Computed values

With PBE, we obtain for the intermetallic PdNi (10-10) surface (R-3m) (6.2 Å film) a mean distance to the nearest neighbour of 2.500 Å, a distance between the film's outermost nuclei of 5.058 Å and a shortest distance between two atoms of 2.396 Å.

Calculations on the (001) face of carobbiite (potassium fluoride) (13.6 Å film) with PBE yield a mean distance to the nearest neighbour of 2.689 Å, a distance between the film's outermost nuclei of 10.83 Å and a shortest distance between two atoms of 2.678 Å.

With PBE, we obtain for the intermetallic Mn2Al5 (100) surface (P4/mbm) (8.8 Å film) a mean distance to the nearest neighbour of 2.589 Å, a distance between the film's outermost nuclei of 8.311 Å and a shortest distance between two atoms of 2.548 Å.

Calculations on the (001) face of titanium platinum silicide TiPtSi (Pnma) (7.3 Å film) with PBEsol yield a mean distance to the nearest neighbour of 2.469 Å, a distance between the film's outermost nuclei of 5.802 Å and a shortest distance between two atoms of 2.363 Å.

With PBE, we obtain for a (11-20) thin film of Al1 B1 N2 (about 7 Å thick, with P for the outermost N) a mean distance to the nearest neighbour of 1.653 Å, a height between the outermost atoms of 7.434 Å and a distance from a replaced site to the nearest atom of the rest of the film of 1.971 Å.

With PBEsol, we obtain for the (100) face of potassium copper manganese sulfide KCuMnS2 (I-4m2) (3.9 Å film) a mean distance to the nearest neighbour of 2.418 Å, a distance between the film's outermost nuclei of 4.796 Å and a shortest distance between two atoms of 2.208 Å.

Calculations on the rocksalt silver monochloride (001) surface (16.8 Å film) with PBE yield a mean distance to the nearest neighbour of 2.783 Å and a distance between the film's outermost nuclei of 14.15 Å.

With PBE, we obtain for the epsilon-dititanium nitride (001) surface (9.1 Å film) a mean distance to the nearest neighbour of 2.019 Å, a distance between the film's outermost nuclei of 7.497 Å and a shortest distance between two atoms of 1.913 Å.